Computed values

trigonal ScIn₂N₃ in P3̄m1 (-1.5% biaxial strain in the (0001) plane) was studied in DFT-r2SCAN, where its volume equals 12.0 Å³ per atom. hexagonal Be₃N₂ (beryllium nitride) in P6₃/mmc was studied in DFT-PBEsol, where its elastic constant C33 equals 441.6 GPa, its elastic constant C44 equals 171.5 GPa, its Poisson's ratio (Hill average) equals 0.177, its longitudinal speed of sound in a polycrystal equals 13.00 km/s, its transverse speed of sound in a polycrystal equals 8.147 km/s and its elastic Debye temperature equals 1411 K.